DFT results

With DFT-r2SCAN, we obtain for monoclinic Nb4MnRuIr6 intermetallic (space group C2/m) an average distance between Ru and its 12 nearest neighbours of 2.739 Å and an average distance between Mn and its 12 nearest neighbours of 2.752 Å.

Calculations on orthorhombic Co8Fe3Ru3Ni2 intermetallic (space group Fmm2) with DFT-PBEsol yield an average distance between Ru and its 12 nearest neighbours of 2.489 Å.